DFT results

amorphous InGaZnO4 (cooled at 3 K/ps), O atom (bonded to 2 Ga and 2 Zn; 3.44 Å from the defect) at an O vacancy holding one H (charge -1; as H on metal; the missing O was bonded to 2 In and 1 Ga; nearest metals Ga at 1.5 Å, In at 1.8 Å, In at 2.3 Å, Zn at 3.1 Å and Zn at 3.2 Å) by LAK on r2SCAN geometries (remark: such values missed their lab check; a learned potential made the glass; it may ionize in a larger cell; metals trap two of the electrons, and in HSE06 such forms are almost never as stable as charge +1) → electric quadrupole coupling constant C_Q of the O-17 nucleus 3.21 MHz